## clean Pd(111) surface, C atom (bonded to H and 2 C, and to Pd of the surface; one of 5 alike) of intact adsorbed aniline, surface coverage 0.95 nm⁻²
PBEsol ΔSCF on r2SCAN+rVV10 geometries results
remark: its lab check passed, but had no case like this
C 1s BE (vs. E<sub>F</sub>, one-point calibration to experiment): 284.37 eV

## wurtzite AlN (P63mc), S on N's site next to Ti on Al's site, charge +1, spin 1/2, about Cs symmetry
PBEsol on HSE06 geometries results
sum of Al atomic spin populations: 0.11 electrons
sum of N atomic spin populations: 0.11 electrons
sum of S atomic spin populations: 0.04 electrons
sum of Ti atomic spin populations: 0.74 electrons